Calculated properties

DFT (r2SCAN) predicts that an In atom (bonded to 5 O; 3.99 Å from the defect) at interstitial H (charge +1; as a hydroxyl; nearest metals In at 2.4 Å, In at 2.7 Å, In at 2.7 Å, In at 2.8 Å and In at 2.8 Å) in amorphous form of In2O3 (remark: not checked against measurements; a learned potential made the glass; without the cell's charged background, about 0.2 eV higher per unit of positive charge; with the core hole its sign may differ) has an initial-state In 1s binding energy relative to the average for indium in the defect-free film of 0.34 eV and an initial-state ΔBE(In 1s) vs. the same atom without the defect of 0.01 eV. DFT (r2SCAN) predicts that an In atom (bonded to 6 O; 3.02 Å from the defect) at interstitial H (charge -1; as H on metal; nearest metals Ga at 1.6 Å, Ga at 2.9 Å, In at 2.9 Å, In at 3.0 Å and Ga at 3.2 Å) in amorphous In-Ga-O with In:Ga = 3:1 (remark: not checked against measurements; a learned potential made the glass; usually not the lowest form at this charge; without the cell's charged background, about 0.2 eV higher per unit of positive charge; with the core hole its sign may differ) has an initial-state In 1s binding energy relative to the average for indium in the defect-free film of -0.16 eV and an initial-state ΔBE(In 1s) vs. the same atom without the defect of 0.00 eV. DFT (r2SCAN) gives an In atom (bonded to 5 O; 3.55 Å from the defect) at an O vacancy with one H 3.9 Å away (charge -1; as H on metal; the missing O was bonded to 1 In, 2 Ga and 1 Zn; the metals nearest to the vacant site are Ga at 1.8 Å, In at 2.0 Å, In at 2.2 Å, Zn at 2.5 Å and In at 3.2 Å) in amorphous indium gallium zinc oxide with an atomic ratio of In:Ga:Zn = 1:2:1 (remark: not checked against measurements; a learned potential made the glass; the structure isn't a minimum in HSE06; metals trap two of the electrons, and in HSE06 such forms are almost never as stable as charge +1; without the cell's charged background, about 0.2 eV higher per unit of positive charge; with the core hole its sign may differ) an initial-state In 1s binding energy relative to the average for indium in the defect-free film of -0.03 eV and an initial-state ΔBE(In 1s) vs. the same atom without the defect of 0.03 eV. DFT (r2SCAN) gives an In atom (bonded to 5 O; 3.97 Å from the defect) at interstitial H (charge -1; as H on metal; nearest metals Zn at 1.7 Å, Zn at 1.8 Å, Zn at 2.8 Å, Zn at 3.1 Å and In at 3.5 Å) in amorphous In-Zn oxide (In:Zn = 1:1) (remark: not checked against measurements; a learned potential made the glass; usually not the lowest form at this charge; without the cell's charged background, about 0.2 eV higher per unit of positive charge; with the core hole its sign may differ) an initial-state In 1s binding energy relative to the average for indium in the defect-free film of -0.06 eV and an initial-state ΔBE(In 1s) vs. the same atom without the defect of 0.07 eV. DFT (r2SCAN) predicts that an In atom (bonded to 5 O; 3.99 Å from the defect) at an O vacancy with one H 3.8 Å away (charge -1; as H on metal; the missing O was bonded to 3 In and 1 Zn; the metals nearest to the vacant site are Zn at 1.8 Å, In at 1.8 Å, In at 2.2 Å, Zn at 2.9 Å and In at 3.2 Å) in amorphous In-Zn-O with In:Zn = 2:1 (remark: not checked against measurements; a learned potential made the glass; it may ionize in a larger cell; metals trap two of the electrons, and in HSE06 such forms are almost never as stable as charge +1; without the cell's charged background, about 0.2 eV higher per unit of positive charge; with the core hole its sign may differ) has an initial-state In 1s binding energy relative to the average for indium in the defect-free film of -0.16 eV and an initial-state ΔBE(In 1s) vs. the same atom without the defect of 0.09 eV. DFT (r2SCAN) predicts that an In atom (bonded to 5 O; 3.03 Å from the defect) at interstitial H (charge -1; as a hydroxyl; nearest metals Zn at 2.3 Å, In at 2.6 Å, In at 2.6 Å, Zn at 2.9 Å and In at 3.0 Å) in amorphous In-Ga-Zn oxide (In:Ga:Zn = 4:1:1) (remark: not checked against measurements; a learned potential made the glass; it may ionize in a larger cell; metals trap two of the electrons, and in HSE06 such forms are almost never as stable as charge +1; without the cell's charged background, about 0.2 eV higher per unit of positive charge; with the core hole its sign may differ) has an initial-state In 1s binding energy relative to the average for indium in the defect-free film of -0.08 eV and an initial-state ΔBE(In 1s) vs. the same atom without the defect of 0.13 eV. DFT (r2SCAN) gives an In atom (bonded to 5 O and 1 H; to 6 O without the defect; 1.96 Å from the defect) at an O vacancy holding one H (charge -1; as H on metal; the missing O was bonded to 1 In, 1 Ga and 1 Zn; nearest metals Zn at 1.5 Å, In at 2.1 Å, Ga at 2.5 Å, Zn at 3.3 Å and Zn at 3.4 Å) in amorphous In-Ga-Zn oxide (In:Ga:Zn = 5:1:3) (remark: not checked against measurements; a learned potential made the glass; it may ionize in a larger cell; metals trap two of the electrons, and in HSE06 such forms are almost never as stable as charge +1; without the cell's charged background, about 0.2 eV higher per unit of positive charge; with the core hole its sign may differ) an initial-state In 1s binding energy relative to the average for indium in the defect-free film of -0.49 eV and an initial-state ΔBE(In 1s) vs. the same atom without the defect of -0.04 eV. DFT (r2SCAN) gives an In atom (bonded to 5 O; 3.91 Å from the defect) at an O vacancy holding two H (charge +2; as one H on metal and a hydroxyl; the missing O was bonded to 1 In, 2 Ga and 1 Zn; nearest metals Ga at 1.7 Å, Zn at 2.0 Å, In at 2.2 Å, Ga at 2.9 Å and In at 3.8 Å) in amorphous indium gallium zinc oxide with an atomic ratio of In:Ga:Zn = 2:1:1 (remark: not checked against measurements; a learned potential made the glass; without the cell's charged background, about 0.2 eV higher per unit of positive charge; with the core hole its sign may differ) an initial-state In 1s binding energy relative to the average for indium in the defect-free film of 0.35 eV and an initial-state ΔBE(In 1s) vs. the same atom without the defect of -0.05 eV. DFT (r2SCAN) predicts that an In atom (bonded to 5 O; 3.56 Å from the defect) at an O vacancy holding one H (charge +1; as H on metal; the missing O was bonded to 3 In; nearest metals In at 1.9 Å, In at 2.0 Å, In at 2.1 Å, In at 3.6 Å and In at 3.7 Å) in amorphous In-Zn-O with In:Zn = 5:1 (remark: not checked against measurements; a learned potential made the glass; without the cell's charged background, about 0.2 eV higher per unit of positive charge; with the core hole its sign may differ) has an initial-state In 1s binding energy relative to the average for indium in the defect-free film of 0.44 eV and an initial-state ΔBE(In 1s) vs. the same atom without the defect of 0.03 eV. DFT (r2SCAN) predicts that an In atom (bonded to 4 O; to 5 O without the defect; 2.11 Å from the defect) at an O vacancy with one H 3.0 Å away (charge -1; as H on metal; the missing O was bonded to 1 In and 3 Zn; the metals nearest to the vacant site are Zn at 1.4 Å, Zn at 1.5 Å, In at 2.1 Å, Zn at 2.5 Å and Zn at 3.2 Å) in amorphous In-Zn oxide (In:Zn = 1:3) (remark: not checked against measurements; a learned potential made the glass; it may ionize in a larger cell; metals trap two of the electrons, and in HSE06 such forms are almost never as stable as charge +1; without the cell's charged background, about 0.2 eV higher per unit of positive charge; with the core hole its sign may differ) has an initial-state In 1s binding energy relative to the average for indium in the defect-free film of 0.00 eV and an initial-state ΔBE(In 1s) vs. the same atom without the defect of 0.33 eV. DFT (r2SCAN) gives an In atom (neighbours O at 2.09, 2.11, 2.16, 2.20, 2.22 and 2.26 Å; nearest metal Ga at 3.07 Å) in amorphous In-Ga oxide (In:Ga = 1:2) (defect-free, quenched sample 6) (remark: not checked against measurements; a learned potential made the glass) an initial-state In 1s binding energy relative to the average for indium in the defect-free film of -0.06 eV. DFT (r2SCAN) gives an In atom (bonded to 5 O; 3.55 Å from the defect) at an O vacancy with one H 4.1 Å away (charge -1; as H on metal; the missing O was bonded to 1 In and 2 Ga; the metals nearest to the vacant site are In at 1.6 Å, In at 1.6 Å, In at 2.9 Å, In at 3.2 Å and Ga at 3.5 Å) in amorphous In-Ga-O with In:Ga = 2:1 (remark: not checked against measurements; a learned potential made the glass; metals trap two of the electrons, and in HSE06 such forms are almost never as stable as charge +1; without the cell's charged background, about 0.2 eV higher per unit of positive charge; with the core hole its sign may differ) an initial-state In 1s binding energy relative to the average for indium in the defect-free film of 0.14 eV and an initial-state ΔBE(In 1s) vs. the same atom without the defect of -0.08 eV. DFT (r2SCAN) predicts that an In atom (neighbours O at 2.09, 2.19, 2.20 and 2.30 Å; H at 1.76 Å; nearest metal Ga at 3.18 Å; 1.76 Å from the defect) at an O vacancy holding one H (charge -1; as H on metal; the missing O was bonded to 1 In, 1 Ga and 2 Zn; nearest metals Ga at 1.7 Å, Zn at 1.9 Å, Zn at 1.9 Å, In at 2.6 Å and Ga at 3.2 Å) in amorphous indium gallium zinc oxide with an atomic ratio of In:Ga:Zn = 4:2:3 (remark: not checked against measurements; a learned potential made the glass; metals trap two of the electrons, and in HSE06 such forms are almost never as stable as charge +1; without the cell's charged background, about 0.2 eV higher per unit of positive charge; with the core hole its sign may differ) has an initial-state In 1s binding energy relative to the average for indium in the defect-free film of 0.25 eV and an initial-state ΔBE(In 1s) vs. the same atom without the defect of -0.38 eV. DFT (r2SCAN) predicts that an In atom (with a share of the trapped electrons; neighbours O at 2.13, 2.13 and 2.18 Å; nearest metal Ga at 2.60 Å; 2.73 Å from the defect) at interstitial H (charge -1; as a hydroxyl; nearest metals In at 2.7 Å, In at 2.7 Å, In at 2.7 Å, In at 2.8 Å and Ga at 3.1 Å) in amorphous indium gallium zinc oxide with an atomic ratio of In:Ga:Zn = 3:1:1 (remark: not checked against measurements; a learned potential made the glass; metals trap two of the electrons, and in HSE06 such forms are almost never as stable as charge +1; includes a lasting rearrangement of the glass; without the cell's charged background, about 0.2 eV higher per unit of positive charge; with the core hole its sign may differ) has an initial-state In 1s binding energy relative to the average for indium in the defect-free film of 0.56 eV and an initial-state ΔBE(In 1s) vs. the same atom without the defect of 0.57 eV. DFT (r2SCAN) predicts that an In atom (bonded to 5 O; 3.41 Å from the defect) at interstitial H (charge -1; as a hydroxyl; nearest metals Ga at 2.4 Å, In at 2.7 Å, Ga at 3.0 Å, Ga at 3.3 Å and Ga at 3.4 Å) in amorphous indium gallium zinc oxide with an atomic ratio of In:Ga:Zn = 1:4:1 (remark: not checked against measurements; a learned potential made the glass; metals trap two of the electrons, and in HSE06 such forms are almost never as stable as charge +1; includes a lasting rearrangement of the glass; without the cell's charged background, about 0.2 eV higher per unit of positive charge; with the core hole its sign may differ) has an initial-state In 1s binding energy relative to the average for indium in the defect-free film of -0.10 eV and an initial-state ΔBE(In 1s) vs. the same atom without the defect of 0.23 eV. DFT (r2SCAN) gives an In atom (bonded to 6 O; 2.86 Å from the defect) at interstitial H (charge -1; as a hydroxyl; nearest metals Zn at 2.4 Å, Zn at 2.4 Å, Zn at 2.6 Å, Zn at 2.8 Å and In at 2.9 Å) in amorphous In-Zn-O with In:Zn = 1:5 (remark: not checked against measurements; a learned potential made the glass; it may ionize in a larger cell; metals trap two of the electrons, and in HSE06 such forms are almost never as stable as charge +1; without the cell's charged background, about 0.2 eV higher per unit of positive charge; with the core hole its sign may differ) an initial-state In 1s binding energy relative to the average for indium in the defect-free film of -0.03 eV and an initial-state ΔBE(In 1s) vs. the same atom without the defect of 0.09 eV. DFT (r2SCAN) predicts that an In atom (with a share of the trapped electrons; neighbours O at 2.16, 2.18, 2.19 and 2.38 Å; nearest metal In at 2.86 Å; 2.07 Å from the defect) at an O vacancy with one H 3.1 Å away (charge -1; as H on metal; the missing O was bonded to 1 In, 1 Ga and 2 Zn; the metals nearest to the vacant site are In at 1.7 Å, In at 2.1 Å, Zn at 2.2 Å, Ga at 2.7 Å and Zn at 3.2 Å) in amorphous indium gallium zinc oxide with an atomic ratio of In:Ga:Zn = 1:1:2 (remark: not checked against measurements; a learned potential made the glass; metals trap two of the electrons, and in HSE06 such forms are almost never as stable as charge +1; includes a lasting rearrangement of the glass; without the cell's charged background, about 0.2 eV higher per unit of positive charge; with the core hole its sign may differ) has an initial-state In 1s binding energy relative to the average for indium in the defect-free film of 0.17 eV and an initial-state ΔBE(In 1s) vs. the same atom without the defect of 0.25 eV. DFT (r2SCAN) gives an In atom (bonded to 6 O; to 7 O without the defect; 2.21 Å from the defect) at an O vacancy holding one H (charge -1; as H on metal; the missing O was bonded to 2 In and 2 Ga; nearest metals Ga at 1.9 Å, In at 2.1 Å, In at 2.2 Å, Ga at 2.3 Å and Ga at 3.6 Å) in amorphous In-Ga-O with In:Ga = 1:1 (remark: not checked against measurements; a learned potential made the glass; metals trap two of the electrons, and in HSE06 such forms are almost never as stable as charge +1; without the cell's charged background, about 0.2 eV higher per unit of positive charge; with the core hole its sign may differ) an initial-state In 1s binding energy relative to the average for indium in the defect-free film of 0.15 eV and an initial-state ΔBE(In 1s) vs. the same atom without the defect of 0.36 eV. DFT (r2SCAN) gives an In atom (bonded to 5 O; 3.96 Å from the defect) at an O vacancy holding two H (charge 0; as two H on metals; the missing O was bonded to 1 In, 1 Ga and 1 Zn; nearest metals Ga at 1.7 Å, Zn at 2.0 Å, In at 2.6 Å, Zn at 3.0 Å and In at 3.6 Å) in amorphous InGaZnO4 of low density (5.24 g/cm³) (remark: not checked against measurements; a learned potential made the glass; includes a lasting rearrangement of the glass; with the core hole its sign may differ) an initial-state In 1s binding energy relative to the average for indium in the defect-free film of -0.32 eV and an initial-state ΔBE(In 1s) vs. the same atom without the defect of 0.01 eV. DFT (r2SCAN) predicts that an In atom (bonded to 6 O; 3.97 Å from the defect) at interstitial H (charge -1; as H on metal; nearest metals Zn at 1.7 Å, Zn at 1.9 Å, In at 2.3 Å, Zn at 2.5 Å and Zn at 3.1 Å) in amorphous In-Ga-Zn oxide (In:Ga:Zn = 5:1:6) (remark: not checked against measurements; a learned potential made the glass; usually not the lowest form at this charge; includes a lasting rearrangement of the glass; without the cell's charged background, about 0.2 eV higher per unit of positive charge; with the core hole its sign may differ) has an initial-state In 1s binding energy relative to the average for indium in the defect-free film of 0.20 eV and an initial-state ΔBE(In 1s) vs. the same atom without the defect of -0.24 eV. DFT (r2SCAN) gives an In atom (bonded to 6 O; 2.95 Å from the defect) at interstitial H (charge +1; as a hydroxyl; nearest metals Ga at 2.3 Å, Ga at 2.5 Å, Ga at 2.7 Å, In at 2.9 Å and In at 3.1 Å) in amorphous In-Ga-O with In:Ga = 1:5 (remark: not checked against measurements; a learned potential made the glass; without the cell's charged background, about 0.2 eV higher per unit of positive charge; with the core hole its sign may differ) an initial-state In 1s binding energy relative to the average for indium in the defect-free film of -0.43 eV and an initial-state ΔBE(In 1s) vs. the same atom without the defect of 0.30 eV. DFT (r2SCAN) gives an In atom (neighbours O at 2.05, 2.11, 2.11, 2.22 and 2.26 Å; nearest metal Ga at 2.91 Å; 2.28 Å from the defect) at an O vacancy (charge +2; the missing O was bonded to 1 In and 2 Ga; nearest metals In at 2.3 Å, Ga at 2.3 Å, Ga at 2.4 Å, In at 2.9 Å and In at 3.4 Å) in amorphous indium gallium zinc oxide with an atomic ratio of In:Ga:Zn = 3:2:1 (remark: not checked against measurements; a learned potential made the glass; includes a lasting rearrangement of the glass; without the cell's charged background, about 0.2 eV higher per unit of positive charge; with the core hole its sign may differ) an initial-state In 1s binding energy relative to the average for indium in the defect-free film of 0.56 eV and an initial-state ΔBE(In 1s) vs. the same atom without the defect of 0.61 eV. DFT (r2SCAN) predicts that an In atom (bonded to 4 O; 3.23 Å from the defect) at an O vacancy (charge 0; the missing O was bonded to 3 In and 1 Zn; nearest metals In at 1.7 Å, Zn at 1.9 Å, In at 2.5 Å, In at 2.6 Å and In at 3.2 Å) in amorphous In-Ga-Zn oxide (In:Ga:Zn = 2:1:3) (remark: not checked against measurements; a learned potential made the glass; includes a lasting rearrangement of the glass; with the core hole its sign may differ) has an initial-state In 1s binding energy relative to the average for indium in the defect-free film of 0.36 eV and an initial-state ΔBE(In 1s) vs. the same atom without the defect of -0.17 eV. DFT (r2SCAN) predicts that an In atom (bonded to 4 O; to 5 O without the defect; 2.46 Å from the defect) at an O vacancy with one H 3.3 Å away (charge -1; as H on metal; the missing O was bonded to 3 In and 1 Zn; the metals nearest to the vacant site are In at 1.7 Å, In at 2.1 Å, In at 2.5 Å, In at 2.7 Å and Zn at 3.7 Å) in amorphous indium gallium zinc oxide with an atomic ratio of In:Ga:Zn = 3:1:2 (remark: not checked against measurements; a learned potential made the glass; it may ionize in a larger cell; metals trap two of the electrons, and in HSE06 such forms are almost never as stable as charge +1; without the cell's charged background, about 0.2 eV higher per unit of positive charge; with the core hole its sign may differ) has an initial-state In 1s binding energy relative to the average for indium in the defect-free film of -0.05 eV and an initial-state ΔBE(In 1s) vs. the same atom without the defect of 0.05 eV. DFT (r2SCAN) predicts that an In atom (bonded to 4 O; to 5 O without the defect; 3.82 Å from the defect) at an O vacancy with one H 2.9 Å away (charge -1; as H on metal; the missing O was bonded to 1 Ga and 2 Zn; the metals nearest to the vacant site are Ga at 1.5 Å, Zn at 1.7 Å, Zn at 1.8 Å, Zn at 2.7 Å and Ga at 3.3 Å) in amorphous indium gallium zinc oxide with an atomic ratio of In:Ga:Zn = 1:3:6 (remark: not checked against measurements; a learned potential made the glass; metals trap two of the electrons, and in HSE06 such forms are almost never as stable as charge +1; without the cell's charged background, about 0.2 eV higher per unit of positive charge; with the core hole its sign may differ) has an initial-state In 1s binding energy relative to the average for indium in the defect-free film of -0.03 eV and an initial-state ΔBE(In 1s) vs. the same atom without the defect of -0.32 eV. DFT (r2SCAN) gives an In atom (bonded to 5 O; 3.65 Å from the defect) at interstitial H (charge -1; as H on metal; nearest metals In at 1.8 Å, Zn at 2.2 Å, In at 2.8 Å, In at 3.2 Å and In at 3.2 Å) in amorphous In-Ga-Zn oxide (In:Ga:Zn = 10:1:1) (remark: not checked against measurements; a learned potential made the glass; usually not the lowest form at this charge; includes a lasting rearrangement of the glass; without the cell's charged background, about 0.2 eV higher per unit of positive charge; with the core hole its sign may differ) an initial-state In 1s binding energy relative to the average for indium in the defect-free film of 0.39 eV and an initial-state ΔBE(In 1s) vs. the same atom without the defect of -0.15 eV. DFT (r2SCAN) predicts that an In atom (bonded to 5 O; 3.50 Å from the defect) at interstitial H (charge -1; as H on metal; nearest metals In at 2.0 Å, In at 2.0 Å, Ga at 2.6 Å, Zn at 3.2 Å and In at 3.3 Å) in amorphous indium gallium zinc oxide with an atomic ratio of In:Ga:Zn = 2:3:1 (remark: not checked against measurements; a learned potential made the glass; usually not the lowest form at this charge; without the cell's charged background, about 0.2 eV higher per unit of positive charge; with the core hole its sign may differ) has an initial-state In 1s binding energy relative to the average for indium in the defect-free film of 0.17 eV and an initial-state ΔBE(In 1s) vs. the same atom without the defect of 0.07 eV. DFT (r2SCAN) gives an In atom (bonded to 5 O; to 4 O without the defect; 2.66 Å from the defect) at interstitial H (charge -1; as a hydroxyl; nearest metals Zn at 2.5 Å, In at 2.7 Å, In at 2.8 Å, In at 3.0 Å and Zn at 3.1 Å) in amorphous indium gallium zinc oxide with an atomic ratio of In:Ga:Zn = 2:1:2 (remark: not checked against measurements; a learned potential made the glass; metals trap two of the electrons, and in HSE06 such forms are almost never as stable as charge +1; includes a lasting rearrangement of the glass; without the cell's charged background, about 0.2 eV higher per unit of positive charge; with the core hole its sign may differ) an initial-state In 1s binding energy relative to the average for indium in the defect-free film of -0.25 eV and an initial-state ΔBE(In 1s) vs. the same atom without the defect of -0.41 eV.